tetragonal Co2Ge2Y (space group I4/mmm, tetragonal) was studied in r²SCAN, where its root mean square atomic displacement (Y, ∥ c, 298 K) equals 0.087 Å, its r.m.s. amplitude of thermal vibration of Y transverse to the c-axis at T = 298 K equals 0.072 Å, its root mean square atomic displacement (Co, ∥ c, 298 K) equals 0.076 Å, its r.m.s. amplitude of thermal vibration of Co transverse to the c-axis at T = 298 K equals 0.070 Å, its root mean square atomic displacement (Ge, ∥ c, 298 K) equals 0.072 Å and its r.m.s. amplitude of thermal vibration of Ge transverse to the c-axis at T = 298 K equals 0.069 Å.